Computed values

1. AlH(CH3)2Cl adsorbed on Al-terminated Ni2Al3(10-11): rev-vdW-DF2 shortest Cl–Al bond length between adsorbate and surface 2.40 Å, shortest H–Al bond length between adsorbate and surface 1.70 Å, Al–C bond distance in the adsorbate 1.96 Å, Al–Cl bond distance in the adsorbate 2.31 Å, Al–H bond distance in the adsorbate 1.70 Å
2. OH-covered a-InGaZnO$_4$ with 6.9 OH nm⁻², reaction O-SnBr3* + H2O → O-SnBr2(OH)* + HBr (co-reactant's ligand exchange; following O-H* + SnBr4 → O-SnBr3* + HBr; the grafted Sn is bonded to three O of the surface), surface cell area 1.16 nm²: transition-state theory on rev-vdW-DF2//r2SCAN+rVV10 (remark: r2SCAN+rVV10 missed its lab check on barriers; a lower path may exist; one patch of a glass that a learned potential made; other bonds change too; the barrier may be largely the molecule's release from another site; the products lie above the transition state; the saddle may be that of another motion) log10 of the gas-surface reaction rate in s⁻¹ per free site at a reactant gas pressure of 1 Torr and 200 °C -1.8, log10 of the gas-surface reaction rate in s⁻¹ per free site at a reactant gas pressure of 1 Torr and 300 °C -1.0, log10 of the gas-surface reaction rate in s⁻¹ per free site at a reactant gas pressure of 1 Torr and 400 °C -0.4, log10 k$_{ads}$→TS (k in s⁻¹) at 100 °C -4.3, log10 k$_{ads}$→TS (k in s⁻¹) at 200 °C -0.5, log10 k$_{ads}$→TS (k in s⁻¹) at 300 °C 1.9
3. O vacancy with added F near the interface of amorphous Al$_2$O$_3$ on β-Ga$_2$O$_3$($\bar{2}$01), at a depth of 3.1 Å in amorphous Al$_2$O$_3$ from interface 1: HISS (remark: one site in one model; a lower structure may be missing; not checked against measurements) binding energy (positive if bound) relative to a free F atom (Fermi level at the VBM of β-Ga2O3) 1.51 eV, binding energy (positive if bound) relative to a free F atom (Fermi level at mid-gap of β-Ga2O3) 4.19 eV, binding energy (positive if bound) relative to a free F atom (Fermi level at the CBM of β-Ga2O3) 6.86 eV
4. gaseous MgH(NEtMe), name: (ethylmethylamido)hydridomagnesium: binary-encounter-Bethe (BEB) theory on G0W0 levels//ωB97X-D3(BJ) (remark: not checked against measurements) k$_{ion}$ (Maxwellian electrons, k$_{BT}$ = 2 eV) 7.6e-16 m³/s, k$_{ion}$ (Maxwellian electrons, k$_{BT}$ = 3 eV) 4.7e-15 m³/s, k$_{ion}$ (Maxwellian electrons, k$_{BT}$ = 5 eV) 2.6e-14 m³/s, k$_{ion}$ (Maxwellian electrons, k$_{BT}$ = 10 eV) 1.2e-13 m³/s
5. AlN(10-10), with one NH2 on each top Al and one H on each top N, Cl atom (bonded to Ti; one of 4 alike) of intact adsorbed TiCl4, coverage 1.08 per nm²: PBEsol ΔSCF on r2SCAN+rVV10 geometries (remark: its lab check passed, but had no case like this) BE(Cl 2p3/2) relative to E$_{vac}$ of the surface prior to adsorption (single-line experimental calibration) 202.38 eV
6. Ru (Fm-3m), in shear on (110) along [1-10], other stresses relaxed: DFT-r2SCAN (remark: not checked against measurements; approximate; only a few wavevectors were tested) ideal strength (true stress, limited by phonon instability) 15.3 GPa, critical engineering shear strain γ$_c$ for the first lattice instability 11.1 %
7. O interstitial near the amorphous HfO$_2$/amorphous SiO$_2$ interface, 1.0 Å from interface 2 inside amorphous HfO$_2$, coordinated by 2 Hf + 1 O in the +2 charge state and by 2 Hf + 1 Si in the -2 state: DFT-r2SCAN (remark: one site in one model; the defect moves or rebonds away from this site; the same calculation in HSE06 missed its lab check) effective electron correlation energy, U_eff, of the defect in charge state +1 -0.76 eV, effective electron correlation energy, U_eff, of the defect in charge state 0 1.71 eV
8. silicon carbide (No. 186), B interstitial at the C core of the vacancy-type Frank partial, 4H polytype, b = 1/4[0001], line direction ⟨11-20⟩, fault plane (0001), lowest-energy core found, one defect every 12.3 Å along the line: DFT-r2SCAN distance between boron and its closest atom in the bulk, charge +1 1.74 Å, Löwdin atomic charge on B in the bulk (q = +1) -0.25 e